Simulation summary

beta-platinum(IV) oxide (temperature: 600, doping: 21) was studied in r2SCAN with spin-orbit coupling, where its conductivity mass with 10²¹ electrons per cm³ at 600 K equals 2.03 mₑ, its peak power factor with electrons at 600 K for 10 fs equals 78.4 μW/(cm K²), its peak power factor with electrons at 600 K for 10 fs along the best axis equals 82.4 μW/(cm K²), its conductivity mass with 10²¹ holes per cm³ at 600 K equals 2.23 mₑ, its peak power factor with holes at 600 K for 10 fs equals 64.5 μW/(cm K²) and its peak power factor with holes at 600 K for 10 fs along the best axis equals 88.7 μW/(cm K²). Cs2NiTe2 (Pbam) (temperature: 600, doping: 21) was studied in r2SCAN with spin-orbit coupling, where its conductivity mass with 10²¹ electrons per cm³ at 600 K equals 1.39 mₑ, its peak power factor with electrons at 600 K for 10 fs equals 56.9 μW/(cm K²), its peak power factor with electrons at 600 K for 10 fs along the best axis equals 166.4 μW/(cm K²), its conductivity mass with 10²¹ holes per cm³ at 600 K equals 5.41 mₑ, its peak power factor with holes at 600 K for 10 fs equals 26.9 μW/(cm K²) and its peak power factor with holes at 600 K for 10 fs along the best axis equals 75.8 μW/(cm K²).